amorphous Al2O3 on an amorphous InGa3Zn2O8 substrate, Zn atom (bonded to 4 O at 2.00 to 2.05 Å; bonded to the added O; 5.9 Å into the amorphous InGa3Zn2O8 from the interface) at interstitial O (charge -2; 6.5 Å into the amorphous InGa3Zn2O8 from the interface) in a stack
functional: HSE06 ΔSCF
remark: atoms' shifts narrowly missed their lab check; one small model of the interface; includes a wider rearrangement of the stack; atoms move off their sites
Zn 2p BE shift vs. the same atom without the defect: -0.39 eV